DFT results

ordered Sn0.25Ge0.75O2 (Cmmm, #65), -4.5% uniaxial deformation along [001] by PBE => hole effective mass (harmonic mean over directions) 1.450 m0, strain energy 26.30 meV/atom, applied uniaxial stress (σ > 0 for tension) -18.30 GPa
ordered In0.75Ga0.25S (P3m1, #156) by PBE+D3(BJ) => hole effective mass (harmonic mean over directions) 0.287 m0
ordered Sn0.125Si0.875C (R3m, #160), +1% uniaxial deformation along [11-20] by GFN1-xTB (tight binding) => hole effective mass (harmonic mean over directions) 1.533 m0
Sr3SeTe2 (P-6m2, #187) by PBEsol => hole effective mass (harmonic mean over directions) 0.533 m0, shear modulus (VRH average) 21.46 GPa, Young's modulus E in the Hill approximation 54.08 GPa, C11 60.64 GPa, C12 25.16 GPa
PbBi2TiO6 (R3, #146), (0001) biaxial strain, ε = +1% by LDA => hole effective mass (harmonic mean over directions) 0.969 m0
Sc5Al3N8 (P-6m2) by r²SCAN+rVV10 => hole effective mass (harmonic mean over directions) 0.404 m0
LiInO2 (I41/amd, #141), under an applied pressure of 10 GPa by rSCAN (remark: doubtful) => hole effective mass (harmonic mean over directions) 0.829 m0
ordered Mg0.2Zn0.8O (R-3m, #166) by PBE+D3(BJ) (remark: doubtful) => hole effective mass (harmonic mean over directions) 1.102 m0
SrZnF4 (Cmc21, #36) by AM05 (remark: doubtful) => hole effective mass (harmonic mean over directions) 2.442 m0
rhombohedral BiAlO3 (R3c, #161), (0001) biaxial strain, ε = -1.5% by LDA (remark: doubtful) => hole effective mass (harmonic mean over directions) 2.014 m0
NaScHf2O6 (Pmm2, #25), fixed NaLuHf2O6 cell by PBE (remark: doubtful) => hole effective mass (harmonic mean over directions) 1.774 m0
SrPbTiSnO6 (Pmm2) by RPBE => hole effective mass (harmonic mean over directions) 0.646 m0
As2SeTe2 (R-3m, #166) by PBE+D3(BJ) (remark: doubtful: the gap is so narrow that the bands may be inverted) => hole effective mass (harmonic mean over directions) 0.088 m0
PbHgS2 (R3m, #160) by PBE+D3 => hole effective mass (harmonic mean over directions) 0.484 m0
Sc2In2Al3N7 (R3m), -1.5% biaxial strain in the (0001) plane by PBEsol => hole effective mass (harmonic mean over directions) 0.599 m0, strain energy 8.016 meV/atom, average in-plane normal stress (+ tensile, − compressive) -8.245 GPa
Ba2SrZr3O9 (Cmmm) by PBEsol (remark: doubtful) => hole effective mass (harmonic mean over directions) 1.219 m0